DFT results

According to hybrid DFT (HSE06), the point defect V_O^0 (4-fold site) in LiO2 in P2_1/c (supercell size: 24 atoms) has a total magnetic moment per cell of 2 Bohr magnetons and a maximum spin magnetic moment on a single atom of 0.533 Bohr magnetons.
According to DFT (PBEsol), Ru4Co9Cu in P3m1 has a formation energy per atom of 0.13 eV/atom.
At the DFT (r2SCAN) level, the point defect S_N in delta′-Ti2N in I4_1/amd (1 out of 10) shows an energy of substitution of 2.57 eV.
According to DFT (r2SCAN), Hf3Rh2PdGaAl2(010) surface in Amm2 (12.4 Å thick layer) has a DOS within ~0.2 eV of EF of 0.633 states/eV per atom.
At the DFT (r2SCAN) level, the point defect H_i^0 in Sn2Si3 in Cm (supercell size: 30 atoms, chemical potential limit: Si-rich) shows an E_f of 1.24 eV.
According to BEEF-vdW, the point defect Sn_Hf in HfTa2N in P4/nmm (1 out of 8) has a DOS within ~0.4 eV of EF of 0.703 states/eV per atom.
According to DFT (PBEsol), Cu2CoIrS4 in Pm has a formation energy per atom of -0.32 eV/atom.
At the DFT (r2SCAN) level, V11Co in Immm shows a DOS within ~0.4 eV of EF of 1.233 states/eV per atom.
At the AM05 level, the point defect V_Zn^0 (site 2 of 6) in MgZn6Se5Te2 in R3m (supercell size: 42 atoms) (remark: doubtful) shows a total magnetic moment per cell of 0.004 Bohr magnetons.
At the r²SCAN+D3(BJ) level, CaLaGeSn in C2 shows a volume of 28.1 Å^3/atom.
According to hybrid DFT (HSE06), the point defect Pb_In in TiAuIn2 in P4/mmm (1 out of 16) has a DOS within ~0.4 eV of EF of 0.431 states/eV per atom.
According to hybrid DFT (HSE06), the point defect Fr_Tl^0 in Fr4TlF5 in I4 (supercell size: 40 atoms) has a computed max. energy gap near EF of 5.752 eV and a computed ε(lowest unoccupied) − ε(highest occupied) of 5.752 eV.